First-principles data

## Rb2SbClF6 (space group C2/m)
r2SCAN results
E_f: -2.62 eV per atom

## chloronitrobenzene (C6H4O2NCl) (space group P-1)
r²SCAN+rVV10 results
E_f: -0.31 eV per atom